Simulation summary

| Compound | Symmetry | Method | Result |
|---|---|---|---|
| Ti$_{6}$InSb$_{2}$ | P-62m | r2SCAN meta-GGA | electronic density of states at the Fermi level N(E$_{F}$) 0.48 per eV per atom |
| YScZn$_{4}$ | F-43m | r2SCAN meta-GGA | mean Bader atomic volume of yttrium 16.4 Å^3; mean Bader atomic volume of scandium 13.1 Å^3; mean Bader atomic volume of zinc 19.2 Å^3 |
| PdAg$_{4}$Au$_{4}$ | I4/mmm | r2SCAN meta-GGA | ε′(633 nm) -10; Im(ε) at 633 nm 9.2 |
| HfTiB$_{3}$ | Cmcm | r2SCAN meta-GGA | bulk modulus K 221 GPa |
| Ni2Pt8Ge | C2/m | r2SCAN meta-GGA | electronic density of states at the Fermi level N(E$_{F}$) 0.74 per eV per atom |
| LaRhPtP | P4/nmm | r2SCAN meta-GGA | reflectivity (450 nm) 40 %; reflectivity (550 nm) 38 %; reflectivity (633 nm) 39 %; reflectivity (650 nm) 40 % |
| C$_{15}$H$_{12}$BrN$_{3}$O | P-1 | r²SCAN+rVV10 | formation energy per atom 0.0 eV per atom |
| NiRu$_{2}$IrAl$_{4}$ | R-3m | r2SCAN meta-GGA | DOS(E$_{F}$) (with SOC) 0.17 per eV per atom; cohesive energy including spin-orbit coupling 5.55 eV per atom |